r2SCAN meta-GGA gives NiAs-type titanium monoantimonide (10$\bar{1}$2) a vacuum work function of 4.1 eV. r2SCAN+rVV10 gives orthorhombic MgSn$_2$Bi$_2$ (010) (Cmc2$_1$) a vacuum work function of 4.0 eV. r2SCAN meta-GGA gives tetragonal ordered Hf$_{0.5}$Zr$_{0.5}$C (110) (P4/mmm) a vacuum work function of 4.1 eV. r2SCAN meta-GGA predicts that cubic Li$_3$Au$_{13}$ (111) (Im$\bar{3}$m) has a vacuum work function of 4.8 eV. r2SCAN+rVV10 predicts that rhombohedral Ac$_2$Ga$_2$Te (01$\bar{1}$8) (R$\bar{3}$m) has a vacuum work function of 3.4 eV. r2SCAN meta-GGA predicts that the (105) surface of CaSc4Au5 (P4/mmm) has a vacuum work function of 3.5 eV. r2SCAN meta-GGA gives orthorhombic Y$_3$As$_2$Se (105) (Immm) a vacuum work function of 3.0 eV. r2SCAN meta-GGA gives orthorhombic NbCoAs (210) (Pnma) a vacuum work function of 4.3 eV.